a-InGaZnO₄ model prepared by cooling at 270 K/ps, O atom (bonded to 1 Ga and 2 Zn; 2.50 Å from the defect) at interstitial H (charge +1; as a hydroxyl; nearest metals Zn at 2.6 Å, In at 2.6 Å, In at 2.7 Å, Ga at 3.4 Å and Ga at 3.4 Å) | LAK on r2SCAN geometries (remark: such values missed their lab check; a learned potential made the glass) | quadrupole coupling C_Q of ¹⁷O 4.78 MHz